DFT results

crystal; space group; system; method; result
Mn2P2S3Se3; R3; +0.5% biaxial strain in the (0001) plane; vdW-DF-cx; calculated smallest direct gap 1.279 eV
Hf4S5Te3; Pm; -; optB88-vdW; DOS near EF (about ±0.4 eV) 0.145 states/eV per atom
B6N5P; Cm; +1% biaxial strain in the (010) plane; r2SCAN; average volume per atom 6.9 Å^3/atom
CaTi2O4; Cmcm; -; r2SCAN; DOS near EF (about ±0.4 eV) 0.395 states/eV per atom